Calculated properties

Q: What does PET-MAD-S 1.6 (machine-learned potential) give for Sn2Ge9Si (space group P3m1, No. 156)?
A: The softest optical mode frequency at q = 0 (negative if unstable) is 31.49 cm^-1.

Task: estimate the optB86b-vdW result for BaSrPdAl (space group R3m, No. 160).
Answer: theoretical bandgap energy 0.0 eV

Q: What does PET-OMAD-S (machine-learned potential) give for thortveitite-type In2Si2O7?
A: The bulk modulus is 158 GPa.

Q: What does HSE06 give for ordered Cs0.5Rb0.5Br (space group P4/mmm, No. 123) (in the CsRbCl2 lattice)?
A: The theoretical bandgap energy is 6.0 eV.

Task: estimate the HSE06 result for BAl2As2Sb (space group Pm, No. 6).
Answer: density 4.369 g/cc, mean nearest-neighbor separation 2.271 Å, unit-cell edge length a 6.858 Å, b 3.892 Å, lattice constant c 9.581 Å and lattice parameter β (conventional cell) 90.42 deg

Q: What does PBEsol give for RbPtO6I (space group P312, No. 149) (in the KPtO6I lattice) (remark: without LO-TO splitting)?
A: The ω_max(Γ) is 662 cm^-1.

Task: estimate the PBEsol result for ZrMo2O8 (space group Pmn21, No. 31) (biaxially strained by +1.6% in the (001) plane, cell otherwise fixed) (remark: without LO-TO splitting).
Answer: ω_max(Γ) 997 cm^-1

Task: estimate the WC result for Cu2NbAs2 (space group P-3m1, No. 164).
Answer: V/N 16 Å3/atom

Task: estimate the r2SCAN result for BeHgCdTe3 (space group Imm2, No. 44).
Answer: softest optical mode frequency at q = 0 (negative if unstable) 23.20 cm^-1

Q: What does HSE06 give for Ag2HgSe4 (space group I41/a, No. 88)?
A: The softest optical mode frequency at q = 0 (negative if unstable) is 10.41 cm^-1.

Q: What does SevenNet-0 (machine-learned potential) give for SnPbHf2O6 (space group R3m)?
A: The V/N is 15 Å3/atom.

Q: What does PBEsol give for MgScPtZn (space group F-43m, No. 216)?
A: The bulk modulus is 106 GPa.